DFT results

Crystal & Case & Theory & Remark & Result \\
\hline
amorphous indium gallium zinc oxide with an atomic ratio of In:Ga:Zn = 1:1:2 & 18 In atoms, quenched structure 3, no defects & r²SCAN with semicore states & such values missed their lab check, which had only other elements; a learned potential made the glass & average absolute nuclear quadrupole coupling constant C_Q of ¹¹⁵In across all sites 223 MHz; mean absolute ¹¹⁵In quadrupolar coupling constant C_Q over the 11 sites coordinated by 5 O atoms 238 MHz; mean absolute ¹¹⁵In quadrupolar coupling constant C_Q over the 6 sites coordinated by 6 O atoms 206 MHz \\
amorphous InGaZnO4 of low density (5.53 g/cm³) & 24 In atoms, defect-free, quenched sample 2 & HSE06 on r²SCAN geometries & such values missed their lab check, which had only other elements; a learned potential made the glass & average absolute nuclear quadrupole coupling constant C_Q of ¹¹⁵In across all sites 210 MHz; mean absolute ¹¹⁵In quadrupolar coupling constant C_Q over the 12 sites coordinated by 5 O atoms 248 MHz; mean absolute ¹¹⁵In quadrupolar coupling constant C_Q over the 12 sites coordinated by 6 O atoms 173 MHz \\